Computed values

- monoclinic hafnium(IV) oxide (P2_1/c, #14), tin substituting for hafnium next to tantalum substituting for hafnium (Sn_Hf–Ta_Hf), M_tot = 0 μ_B at q = +1, M_tot = 1 μ_B at q = 0, metastable state at q = 0: r²SCAN (remark: one charge is never the lowest (negative U); from an extrapolated curve; such barriers missed their lab check, and real ones can be far lower) electron capture barrier Eb (classical, CCD, initial charge state q = +1) 0.01 eV
- wurtzite aluminium nitride, silicon substituting for aluminum next to an aluminum vacancy (Si_Al–V_Al), M_tot = 2 μ_B at q = +2, M_tot = 3 μ_B at q = +1, metastable state at q = +2: HSE (remark: may be a broken-symmetry spin state; the spin is unsure; the pair isn't bound at some charges; the carrier changes its orbital on the way; such barriers missed their lab check, and real ones can be far lower) classical thermal barrier for hole capture from the 1D configuration-coordinate model, starting charge state +1 0.09 eV, Marcus hole-capture barrier, q = +1 0.08 eV
- wurtzite gallium mononitride (P6_3mc, #186), gallium vacancy next to fluorine in an interstitial position (V_Ga–F_i), spin state with total moment 1 μB for defect charge +1 and 2 μB for defect charge 0: r²SCAN (remark: the spin is unsure; may be a broken-symmetry spin state; the same atoms are lower as another defect; such barriers missed their lab check, and real ones can be far lower) electron capture barrier Eb (classical, CCD, initial charge state q = +1) 2.09 eV, Marcus activation energy for electron capture by the defect in charge state +1 1.74 eV, classical thermal barrier for hole capture from the 1D configuration-coordinate model, starting charge state 0 0.02 eV, Marcus hole-capture barrier, q = 0 0.02 eV
- quartz (silicon(IV) oxide) (P3_221, #154), carbon substituting for silicon next to germanium substituting for silicon (C_Si–Ge_Si), spin state with total moment 0 μB for defect charge 0 and 1 μB for defect charge -1: DD-r²SCAN (remark: one charge is never the lowest (negative U); one vibration describes it poorly; from an extrapolated curve; such barriers missed their lab check, and real ones can be far lower) electron capture barrier Eb (classical, CCD, initial charge state q = 0) 0.13 eV, Marcus activation energy for electron capture by the defect in charge state 0 0.09 eV
- α-aluminum(III) oxide, magnesium substituting for aluminum next to hydrogen in an interstitial position (Mg_Al–H_i), spin state with total moment 2 μB for defect charge +2 and 1 μB for defect charge +1: r²SCAN (remark: it has rearranged away from the named sites; one charge is never the lowest (negative U); one charge would lose its carrier to a band; such barriers missed their lab check, and real ones can be far lower) classical thermal barrier for hole capture from the 1D configuration-coordinate model, starting charge state +1 0.26 eV
- 4H-carborundum, gallium substituting for silicon next to hydrogen in an interstitial position (Ga_Si–H_i), Si_k site, net magnetic moment 1 μB when the charge is -1 and 0 μB when it is -2: HSE (remark: one charge is never the lowest (negative U); the pair isn't bound at some charges; from an extrapolated curve; such barriers missed their lab check, and real ones can be far lower) classical thermal barrier for hole capture from the 1D configuration-coordinate model, starting charge state -2 0.65 eV
- rutile germanium(IV) oxide, silver substituting for germanium (Ag_Ge), spin state with total moment 1 μB for defect charge 0 and 2 μB for defect charge -1: r²SCAN (remark: from an extrapolated curve; such barriers missed their lab check, and real ones can be far lower) classical thermal barrier for hole capture from the 1D configuration-coordinate model, starting charge state -1 0.01 eV
- elemental silicon-I, substitutional gold next to substitutional bismuth (Au_Si–Bi_Si), M_tot = 3 μ_B at q = +1, M_tot = 2 μ_B at q = 0, metastable state at q = 0: DD-r²SCAN (remark: the spin is unsure; from an extrapolated curve; such barriers missed their lab check, and real ones can be far lower) electron capture barrier Eb (classical, CCD, initial charge state q = +1) 2.12 eV